DFT results

Crystal	System	Method	Hf-Cl distance (center to ligand) [Å]	Hf-S distance [Å]	Smallest Cl-Hf-Cl angle [degrees]	Largest Cl-Hf-Cl angle [degrees]	Smallest Cl-Hf-S angle [degrees]	Largest Cl-Hf-S angle [degrees]
gaseous HfCl3(SMe)⁺	doublet, cation of: trichloro(methanethiolato)hafnium	ωB97X-D3(BJ)	2.286	2.595	115	117	100	105